Computed values

With DFT (PBEsol), we obtain for lead incorporated on the bismuth sublattice (Pb_Bi) in Pd₂BiO₄ [P1̄, No. 2] (1 out of 4) a substitutional energy of 0.22 eV.
Calculations on FePt₂Au [R3̄m, No. 166] with DFT (r2SCAN) yield a lattice parameter along the a axis of 2.777 angstrom, a cell parameter along the c axis of 27.41 angstrom, a mass density of 17.50 g/cm^3, a mean nearest-neighbor separation of 2.660 angstrom and a minimum atomic pair distance r_min of 2.621 angstrom.